[r2SCAN meta-GGA] BaAgBiS3 (P21/m): density = 5.764 g/cc, average nearest-neighbor distance = 2.763 angstrom, lattice parameter a = 8.555 angstrom, b-axis length = 4.174 angstrom, c-axis length = 9.200 angstrom, conventional-cell β = 105.1 deg
[r2SCAN meta-GGA] InO4V (No. 141): density = 5.203 g/cc, average nearest-neighbor distance = 1.780 angstrom, lattice parameter a = 6.807 angstrom, c-axis length = 6.330 angstrom, avg. distance from In to its 8 NNs = 2.306 angstrom; vs observed: InO4V (phase not stated): density 4.61 g/cm³ (crystalline phase)
[r2SCAN meta-GGA] CaCu2ScSi2 (No. 164): density = 4.227 g/cc, average nearest-neighbor distance = 2.585 angstrom, lattice parameter a = 4.149 angstrom, c-axis length = 7.069 angstrom, average distance from the Si site to its 3 nearest neighbors = 2.398 angstrom
[r2SCAN meta-GGA] ordered ThNI0.75Br0.25 (No. 107): density = 7.469 g/cc, average nearest-neighbor distance = 2.728 angstrom, lattice parameter a = 5.798 angstrom, c-axis length = 19.11 angstrom, average distance from the I site to its 18 nearest neighbors = 4.045 angstrom
[r2SCAN meta-GGA] CuSnTa (No. 194): density = 11.95 g/cc, average nearest-neighbor distance = 2.691 angstrom, lattice parameter a = 4.511 angstrom, c-axis length = 5.725 angstrom, average distance from the Ta site to its 14 nearest neighbors = 2.956 angstrom
[r2SCAN meta-GGA] Ni2V (No. 63): density = 8.312 g/cc, average nearest-neighbor distance = 2.424 angstrom, lattice parameter a = 7.520 angstrom, b-axis length = 4.346 angstrom, c-axis length = 4.116 angstrom, average distance from the V site to its 12 nearest neighbors = 2.531 angstrom
[r2SCAN meta-GGA] AgHfPd (No. 129): density = 12.17 g/cc, average nearest-neighbor distance = 2.769 angstrom, lattice parameter a = 3.354 angstrom, c-axis length = 9.528 angstrom, average distance from the Ag site to its 14 nearest neighbors = 3.017 angstrom
[r2SCAN meta-GGA] Ge5C (Imm2): density = 5.556 g/cc, average nearest-neighbor distance = 2.159 angstrom, lattice parameter a = 3.740 angstrom, b-axis length = 11.27 angstrom, c-axis length = 5.323 angstrom, average distance from the C site to its 4 nearest neighbors = 2.077 angstrom
[r2SCAN meta-GGA] CMo2N2Ta (No. 8): density = 10.97 g/cc, average nearest-neighbor distance = 2.183 angstrom, lattice parameter a = 7.618 angstrom, b-axis length = 2.914 angstrom, c-axis length = 5.766 angstrom, conventional-cell β = 102.5 deg
[r2SCAN+D3(BJ)] As3SbSe2Te4 (No. 160): density = 6.227 g/cc, average nearest-neighbor distance = 2.813 angstrom, lattice parameter a = 4.021 angstrom, c-axis length = 58.00 angstrom, average distance from the As site to its 6 nearest neighbors = 2.845 angstrom
[GGA-PBEsol] C14 Laves phase KNa2: density = 1.009 g/cc, average nearest-neighbor distance = 3.869 angstrom, lattice parameter a = 7.330 angstrom, c-axis length = 12.04 angstrom, average distance from the K site to its 16 nearest neighbors = 4.353 angstrom; vs observed: a = 7.5, c = 12.29 Å (C14)
[r2SCAN meta-GGA] Co2Cu3NiSn6 (No. 148): density = 8.477 g/cc, average nearest-neighbor distance = 2.550 angstrom, lattice parameter a = 6.950 angstrom, c-axis length = 15.16 angstrom, avg. distance from Ni to its 8 NNs = 2.587 angstrom, avg. distance from Co to its 8 NNs = 2.567 angstrom
[r2SCAN meta-GGA] YScAu (I4mm): density = 7.545 g/cc, average nearest-neighbor distance = 2.947 angstrom, lattice parameter a = 3.446 angstrom, c-axis length = 12.26 angstrom, average distance from the Au site to its 12 nearest neighbors = 3.148 angstrom
[r2SCAN meta-GGA] AgNiO2 (No. 10): density = 7.187 g/cc, average nearest-neighbor distance = 1.929 angstrom, lattice parameter a = 5.947 angstrom, b-axis length = 2.793 angstrom, c-axis length = 6.116 angstrom, conventional-cell β = 115.4 deg
[r2SCAN meta-GGA] AgIr2Zn3 (No. 65): density = 13.58 g/cc, average nearest-neighbor distance = 2.592 angstrom, lattice parameter a = 4.255 angstrom, b-axis length = 12.88 angstrom, c-axis length = 3.073 angstrom, average distance from the Ag site to its 14 nearest neighbors = 2.818 angstrom
[r2SCAN+rVV10] Zr2S3Se (Pm): density = 4.193 g/cc, average nearest-neighbor distance = 2.582 angstrom, lattice parameter a = 5.967 angstrom, b-axis length = 3.702 angstrom, c-axis length = 6.411 angstrom, conventional-cell β = 90.13 deg